GGA-PBEsol run on tetragonal Hf₂N in P4₂/mnm, #136 finished: electronic DOS in a window of about ±0.2 eV centered on the Fermi energy = 0.406 states/eV per atom
SevenNet-l3i5 (machine-learned potential) run on Sr2TiZrO6 in P4/mmm finished: volume per atom = 13.6 Å³ per atom
LAK run on tetragonal Hf₂VRh in I4₁/amd, #141 (remark: doubtful: it includes the strain energy of another functional's geometry) finished: formation enthalpy = -0.40 eV per atom
PBE0 run on CaHF in F-43m finished: computed energy gap = 7.29 eV
HSE06@PBE run on monoclinic ZnAl₂ZrN₄ in Pm, #6 finished: computed energy gap = 3.74 eV
GW (G₀W₀@PBE) run on B2 CsCl, biaxially strained by +1% in the (001) plane finished: computed smallest valence-to-conduction band gap at the same k-point = 7.379 eV; vs lab value: unstrained CsCl (Pm-3m): band gap 8.3 eV
MACE-MPA-0+D3(BJ) (machine-learned potential) run on monoclinic Mg₅Zn₂O₇ in C2/m, #12 finished: volume per atom = 9.5 Å³ per atom
MACE-MPA-0 (machine-learned potential) run on cubic Ir₃In in Pm3̄m, #221 (remark: without LO-TO splitting) finished: highest optical phonon frequency at Γ = 175 cm⁻¹
HSEsol run on cotunnite TiO₂ finished: computed smallest valence-to-conduction band gap at the same k-point = 3.366 eV; vs lab value: TiO2 (anatase, I41/amd): smallest direct gap 3.5 eV
r²SCAN+D3(BJ) run on monoclinic WMo₂ in C2/m, #12, +1.8% [010]/[001] shear strain finished: electronic DOS in a window of about ±0.2 eV centered on the Fermi energy = 0.490 states/eV per atom
GGA-PBEsol run on MnP-type FeP in Pnma, #62 finished: maximum spin magnetic moment on a single atom = 0.593 μB; vs lab value: ordered moment 0.37 μB (for Fe, 4.2 K, Fe II site)
PET-OMat-S (machine-learned potential) run on trigonal Ba₂SbI in P3m1, #156 finished: volume per atom = 53.4 Å³ per atom